DFT results

formula & symmetry & system & method & remark & result & observed \\
\hline
AlYGaSn & Pmmm, no. 47 & - & r2SCAN & - & mean Fermi velocity 7.436 10⁵ m/s; Drude plasma energy (mean over directions) 5.879 eV; resistivity times mean free path, ρλ (mean over directions) 14.66 10⁻¹⁶ Ω m² & - \\
TiVB4 & P6/mmm, no. 191 & (1+1) SL & r²SCAN+rVV10 & - & density of states within about 0.4 eV of the Fermi level 0.307 states/eV per atom & - \\
Pb2AlNbO6 & Fm-3m, no. 225 & - & r2SCAN & without LO-TO splitting & highest zone-center phonon frequency 814 cm⁻¹ & - \\
antimony(III) telluride & P2_1/m, no. 11 & - & HISS & doubtful & hole mass (harmonic mean over directions) 0.237 m_e & Sb2Te3 (R-3m): hole mass = 0.34 m_e (lower valence band, pocket principal axis m2) \\